Simulation summary

La3Cu2Ga4 (Cm, #8) by r²SCAN => average Bader volume of La 23.2 Å^3, average Bader volume of Cu 19.3 Å^3, average Bader volume of Ga 22.2 Å^3
NaReO2F2 (Cmcm) by r²SCAN => average Bader volume of Na 8.8 Å^3, average Bader volume of Re 10.4 Å^3, average Bader volume of O 14.5 Å^3, average Bader volume of F 15.0 Å^3
MgNb4Rh5 (P4/mmm, #123) by r²SCAN => average Bader volume of Mg 5.2 Å^3, average Bader volume of Nb 13.5 Å^3, average Bader volume of Rh 19.1 Å^3
BaTe3 (P-421m, #113) by r2SCAN+rVV10 => average Bader volume of Ba 27.9 Å^3, average Bader volume of Te 37.4 Å^3
Na3Li3CrBr8 (C2/m, #12) by r2SCAN+U+rVV10 => average Bader volume of Na 9.2 Å^3, average Bader volume of Li 3.9 Å^3, average Bader volume of Cr 12.6 Å^3, average Bader volume of Br 38.2 Å^3
Au5Sn (P-1, #2) by r²SCAN => average Bader volume of Au 18.8 Å^3, average Bader volume of Sn 16.9 Å^3
Hf2RhGe (P21/m, #11) by r²SCAN => average Bader volume of Hf 14.5 Å^3, average Bader volume of Rh 22.8 Å^3, average Bader volume of Ge 21.8 Å^3
Zr2Pd9Zn (P4/mmm) by r²SCAN => average Bader volume of Zr 12.3 Å^3, average Bader volume of Pd 16.7 Å^3, average Bader volume of Zn 11.8 Å^3
HfSb (Cmcm, #63) by r²SCAN => average Bader volume of Hf 17.0 Å^3, average Bader volume of Sb 28.9 Å^3
AgMg3(CO3)4 (C2, #5) by r²SCAN => average Bader volume of Ag 15.9 Å^3, average Bader volume of Mg 4.7 Å^3, average Bader volume of C 2.8 Å^3, average Bader volume of O 13.4 Å^3
Ba2RhPtN (P4/mmm, #123) by r2SCAN+rVV10 => average Bader volume of Ba 24.7 Å^3, average Bader volume of Rh 23.2 Å^3, average Bader volume of Pt 34.2 Å^3, average Bader volume of N 12.4 Å^3
RbAlThS4 (P21/m) by r2SCAN+rVV10 => average Bader volume of Rb 28.4 Å^3, average Bader volume of Al 4.8 Å^3, average Bader volume of Th 20.8 Å^3, average Bader volume of S 32.7 Å^3
double perovskite Ba2InTaO6 by r²SCAN => average Bader volume of Ba 22.0 Å^3, average Bader volume of In 11.1 Å^3, average Bader volume of Ta 8.8 Å^3, average Bader volume of O 13.2 Å^3
La2Cd2SbPO2 (P4mm) by r²SCAN => average Bader volume of La 20.6 Å^3, average Bader volume of Cd 19.8 Å^3, average Bader volume of Sb 35.7 Å^3, average Bader volume of P 27.9 Å^3, average Bader volume of O 13.9 Å^3
Ba2ScNpSe6 (P21/c) by r2SCAN+rVV10 => average Bader volume of Ba 27.7 Å^3, average Bader volume of Sc 10.7 Å^3, average Bader volume of Np 19.1 Å^3, average Bader volume of Se 34.3 Å^3
La2CoZnSb (P4/mmm, #123) by r2SCAN+rVV10 => average Bader volume of La 23.4 Å^3, average Bader volume of Co 16.9 Å^3, average Bader volume of Zn 19.7 Å^3, average Bader volume of Sb 41.4 Å^3